First-principles data

Sb-doped 3C-SiC (F-43m, 4.5×10²⁰ cm⁻³, 0.926% of C sites substituted), neutral dopants in a periodic supercell, undoped r2SCAN lattice parameters, without SOC; r²SCAN (remark: not checked against measurements); E_v(doped) − E_v(undoped) for the lowest sublevel of the split edge -0.154 eV; spectral weight carried by the lowest component of the split valence band maximum 42 %; ΔE on doping of the 2nd-lowest split VBM level 0.148 eV; spectral weight (SW) of the second lowest of the levels split from the top of the valence band 55 %
W((CH3)3CN)2(CH3NCH2)(N(CH3)2) adsorbed on W(110); RPBE//rev-vdW-DF2 (remark: the same calculation in rev-vdW-DF2 missed its lab check); formation energy w.r.t. W(s) + CH4(g) + NH3(g) + H2(g) 11.59 eV
Ga2O3 with an amorphous structure, O atom (neighbours Ga at 1.82 Å (which has 4 O), Ga at 1.91 Å (5 O), Ga at 1.93 Å (5 O); 2.64 Å from the defect) at an O vacancy (charge +2; the missing O was bonded to 3 Ga; nearest metals Ga at 2.6 Å, Ga at 2.8 Å, Ga at 2.8 Å, Ga at 3.0 Å and Ga at 3.2 Å); LAK on r2SCAN geometries (remark: such values missed their lab check; a learned potential made the glass); ¹⁷O C_Q 4.51 MHz; asymmetry parameter of the nuclear quadrupole interaction 0.16
gas-phase dissociative electron attachment e⁻ + SbH2(iPr) → SbH(iPr) + H⁻; r2SCAN-D4//ωB97X-D3(BJ) (remark: not checked against measurements); thermodynamic threshold energy at 0 K 2.05 eV
ligand loss from adsorbed Ir(cyclo[C(CH2)CHCHCHCH])(chd) to give Ir(chd)* and cyclo[C(CH2)CHCHCHCH]* on Ir(211), chd: 1,3-cyclohexadiene; RPBE//rev-vdW-DF2 (remark: a pose with a barely broken bond is lower; an earlier saddle may be higher); activation energy from the adsorbed reactant 0.10 eV
helium–strontium neutral-atom pair in isolation, lowest-lying state found, measured from the free-atom dissociation limit; scalar-relativistic MP2 (remark: not checked against measurements); interatomic potential energy U(r) at r = 3.5 Å 0.076 eV; interatomic potential energy U(r) at r = 3.75 Å 0.045 eV
an N dangling bond (backed by two Si and one Ga) near the interface of Si3N4 on the polar faces of GaN, 1.5 Å into the amorphous Si3N4 from interface 1, the Ga face, (0001), of GaN against Si3N4, total charge 0, reaction: N-H → bare N + H on a nearby anion; HSE06 (remark: one path at one site in one model; not checked against measurements); forward barrier height 0.41 eV; reverse barrier 0.29 eV; total-energy change from initial to final state 0.12 eV
Pt on free-standing pristine graphene under +6% biaxial strain (tensile); rev-vdW-DF2 on r2SCAN+rVV10 geometries (remark: the same calculation in r2SCAN+rVV10 missed its lab check); adsorption energy at the most stable site, relative to the isolated atom (positive = bound) 2.32 eV; E_TS (through-sheet penetration, free atom = 0) 2.44 eV
gas-phase insertion Ti(N(CH3)2)2Cl2 + SiH2 → Ti(N(CH3)2)2(SiH2Cl)Cl; ωB97X-D3(BJ); S(products) − S(reactants) at 298 K and 1 bar -157.9 J/(mol K); ZPE contribution to the enthalpy of reaction 16.0 kJ/mol
decomposition C2H5* → C2H4* + H* over Al-terminated γ-TiAl(110); r2SCAN+rVV10//rev-vdW-DF2 (remark: not checked against measurements; the slab's lower magnetic state isn't used); reaction energy for separately adsorbed reactants and products 0.14 eV
gas-phase ion-pair formation e⁻ + AlH(vinyl) → AlH⁺ + C2H3⁻ + e⁻; B2GP-PLYP-D3(BJ)//ωB97X-D3(BJ) (remark: not checked against measurements); thermodynamic threshold energy at 0 K 9.89 eV
CsCl-type RuAl(110) with one surface Ru vacancy per cell, 101 Å² surface cell; PBEsol + Boltzmann transport (remark: the same calculation in r2SCAN missed its lab check on pure metals); drift-momentum loss fraction 1 − p on electron scattering (specular = 0) 0.670; thickness-normalized surface resistivity contribution, Δρ·t per surface, thick film, current-direction average 7.28 μΩ cm nm; (ρ_film − ρ_0)·t/2 for a thick film with two identical surfaces, j ∥ [001] 3.43 μΩ cm nm; (ρ_film − ρ_0)·t/2 for a thick film with two identical surfaces, j ∥ [1-10] 11.15 μΩ cm nm; effective diffuse-scattering area per defect 25.2 Å²; rise in ρd above the clean-surface value, normalised to one defect per nm² 2.74 μΩ cm nm
InGaZnO4 with an amorphous structure, Ga atom (bonded to 5 O; to 4 O without the defect; 2.48 Å from the defect) at interstitial H (charge -1; as a hydroxyl; nearest metals Zn at 2.3 Å, Ga at 2.5 Å, Zn at 2.8 Å, Ga at 2.9 Å and Ga at 3.2 Å); HSE06 on r2SCAN geometries (remark: such values missed their lab check; a learned potential made the glass; it may ionize in a larger cell; metals trap two of the electrons, and in HSE06 such forms are almost never as stable as charge +1; includes a lasting rearrangement of the glass); ⁷¹Ga QCC (C_Q) 30.8 MHz
dissociative electron capture by gaseous IrOBr4 to give IrOBr3⁻ and atomic bromine; ωB97M-V//ωB97X-D3(BJ) (remark: not checked against measurements); thermodynamic threshold energy at 0 K -2.94 eV
a-HfO2 (6.7 OH/nm²), reaction HfCl4 → HfCl3* + Cl* at a full inhibitor layer of ethanol (bound by EtOH + OH* → C2H5O* + H2O; 5.9 per nm²), less one molecule per cell,, 1.19 nm² of surface per supercell; rev-vdW-DF2//r2SCAN+rVV10 (remark: not checked against measurements; one patch of a glass that a learned potential made; the top may be a constrained point on the way into the layer); transition-state energy relative to the separated reactants -0.47 eV; transition-state energy difference between the inhibited and uninhibited surfaces (inhibited − uninhibited, each at its best site) 1.29 eV
H at the Σ13 (431)[-111] symmetric tilt grain boundary in fcc Cu, one solute atom per 0.98 nm²; RPBE (remark: the same calculation in r2SCAN missed its lab check); segregation energy at the most stable site, relative to an interstitial site in bulk Cu (negative = favorable segregation) -0.16 eV
the reaction C2H6* → C2H5* + H* on Mo/N-terminated β-Mo2N(001); optB88-vdW//rev-vdW-DF2 (remark: the same calculation in rev-vdW-DF2 missed its lab check); activation energy from the adsorbed reactant 0.76 eV; transition-state energy referenced to the vapour-phase reactant 0.38 eV
clean TiN(100) slab, Si atom (bonded to 3 H and Si) of intact adsorbed Si2H6, θ = 0.86 nm⁻²; PBEsol ΔSCF on r2SCAN+rVV10 geometries (remark: its lab check passed, but had no case like this); Si 2p3/2 core-level binding energy relative to E_F (calibrated against one experimental peak) 101.03 eV
[B(O2)(OH)3]2− in water, tetrahedral, singlet, ligand bound by 1 O; ligand, in any protonation state: peroxide; B3LYP-D4/C-PCM with no outer waters; harmonic wavenumber of the highest-frequency mode 3833 cm^-1
α-alumina (R-3c), ruthenium in an interstitial position (Ru_i), global-minimum configuration found for each charge state; HSE06 (remark: not checked against measurements); ΔE^f (q = +2, E_F = E_v, hydrostatic, ΔV/V_0 = -1.5%) 380 meV; ΔE^f (q = +2, E_F = E_v, hydrostatic, ΔV/V_0 = +1.5%) -367 meV; formation enthalpy change of the defect in charge state +2 with -2% equibiaxial strain in the (001) plane, Fermi energy at the valence-band edge 711 meV; formation enthalpy change of the defect in charge state +2 with +2% equibiaxial strain in the (001) plane, Fermi energy at the valence-band edge -262 meV; formation enthalpy change of the defect in charge state +2 with uniaxial loading along [100] to -1% strain, preferred orientation, Fermi energy at the valence-band edge 125 meV; formation enthalpy change of the defect in charge state +2 with uniaxial loading along [100] to +1% strain, preferred orientation, Fermi energy at the valence-band edge -48 meV
Si–H bond-breaking reaction of the model silicon cluster Si(SiH3)(OH)2-H with water in the aqueous phase, extra explicit H2O: 3, medium: pure water, mechanism: associative; ωB97M-V/SMD//B3LYP-D4 (remark: this method missed its lab check; the change with temperature is unreliable); largest free energy barrier at 80 °C measured from the reactants or any preceding minimum 106.4 kJ/mol; lg(k/s⁻¹) per bond from Eyring theory in pure H2O at 80 °C -2.9; largest free energy barrier at 160 °C measured from the reactants or any preceding minimum 120.5 kJ/mol; lg(k/s⁻¹) per bond from Eyring theory in pure H2O at 160 °C -1.6
gas-phase dissociative electron attachment e⁻ + Ta(NtBu)F2 → Ta(NtBu)F⁻ + F; PBE0-D3(BJ)//ωB97X-D3(BJ) (remark: not checked against measurements); thermodynamic threshold energy at 0 K 5.34 eV
elementary step *BH → *B + *H on Ru(10-11); harmonic transition-state theory on RPBE//rev-vdW-DF2; log10(k_1/s⁻¹), forward step, T = 200 °C 11.3; log10(k_1/s⁻¹), forward step, T = 300 °C 11.6; log10(k_1/s⁻¹), forward step, T = 400 °C 11.7; log10 of the reverse reaction rate per site in s⁻¹ at unit coverages and 300 °C 8.5
gas-phase reaction GeH2(OH)⁻ → GeH2⁻ + OH; ωB97M-V//ωB97X-D3(BJ) (remark: not checked against measurements); ΔE_diss(0 K) 3.78 eV
gas-phase dissociative electron attachment e⁻ + Ni(CO)2(CNMe) → Ni(CO)2⁻ + CNMe, CNMe: methyl isocyanide; PBE0-D3(BJ)//ωB97X-D3(BJ) (remark: not checked against measurements; the double hybrid and the other functionals disagree); thermodynamic threshold energy at 0 K 0.93 eV
the gas-phase dissociative ionization e⁻ + W(NtBu)2(NMe2) → W(NtBu)2 + NMe2⁺ + 2 e⁻; r2SCAN-D4//ωB97X-D3(BJ) (remark: not checked against measurements; a ground state's spin is unsure; the ion is taken intact, though it has a lower isomer); thermodynamic threshold energy at 0 K 12.48 eV
intact O2 molecule in the interstitial space of amorphous In–Ga–Zn oxide (In/Ga/Zn = 1/1/2), site bordering a void, geometry at charge 0: spin-triplet O2, both O atoms without metal bonds; DD-PBE0 (remark: a learned potential made the glass; not checked against measurements, and a related check on crystals missed; one site in one model); effective electron correlation energy (U) 0.85 eV
ring cleavage of surface-bound cyclo[CCCHCHCCHCHCH] to give the open-chain species CCHCHCHCCHCHC* on Rh(111); rev-vdW-DF2; d_TS(C–C) of the breaking bond 1.95 Å; magnitude of the imaginary frequency at the transition state in the rigid-slab approximation 526 cm^-1; net Bader charge of the adsorbate at the transition state -0.64 e; ΔE_ZPE‡ for the forward reaction -0.05 eV
heavily doped Si (Fd-3m) with Ge substituting for 1.56% of the host atoms (7.7×10²⁰ cm⁻³), neutral dopants in a periodic supercell, undoped r2SCAN lattice parameters, without SOC; r²SCAN (remark: not checked against measurements); number of free carriers per dopant atom in the host bands 0.00
amorphous mixed oxide of indium, gallium and zinc in the atomic proportions 2:2:1, In atom (bonded to 5 O at 2.02 to 2.44 Å), defect-free, melt-quenched sample 8; r2SCAN with semicore states (remark: such values missed their lab check, which had only other elements; a learned potential made the glass); ¹¹⁵In nuclear quadrupole coupling constant (C_Q) -372 MHz
aluminum–titanium neutral-atom pair in isolation, lowest electronic state found, head-on collision, vs. center-of-mass energy; scalar-relativistic MP2 (remark: not checked against measurements); distance of closest approach r_0 at E = 1 eV 1.969 Å; distance of closest approach r_0 at E = 3 eV 1.701 Å; distance of closest approach r_0 at E = 10 eV 1.451 Å; distance of closest approach r_0 at E = 100 eV 0.921 Å; distance of closest approach r_0 at E = 300 eV 0.649 Å; distance of closest approach r_0 at E = 1000 eV 0.4281 Å
hydroxylated m-ZrO2(-111) slab with 4.5 bridge-bonded OH per nm² of surface, surface Zr atom (bonded to 6 O, and to O of the adsorbate; 1.7 Å below the adsorbate-free surface's top heavy atom) beside reacted acetic acid (split into C2H3O2 (on Zr) and H (on O)), θ = 0.75 nm⁻²; HSE06 ΔSCF on r2SCAN+rVV10 geometries (remark: its lab check passed, but had no case like this; other products may be lower; less sure for a transition metal in a compound); Zr 3d5/2 binding energy shift relative to the substrate peak 0.16 eV